First-principles data

Task: estimate the RPBE result for TiGeSi (space group C2/c, monoclinic).
Answer: N(E) within ~0.2 eV of EF 0.354 states/eV per atom

Task: estimate the DFT (PBE) result for the (100) surface of CaNi2Si2 (space group I4/mmm) (4.0 Å film).
Answer: WF 3.9 eV

Task: estimate the DFT (PBEsol) result for Ca2TiGeO6 (space group P4/mmm).
Answer: a-axis length 3.810 Å, lattice parameter c 7.529 Å, density 4.508 g/cm3, average nearest-neighbour interatomic distance 2.032 Å and mean Ge–neighbor distance (6 nearest neighbors) 1.882 Å

Task: estimate the DFT-LDA result for chalcopyrite CuAlS2(110) surface (5.7 Å thick film).
Answer: EA 4.7 eV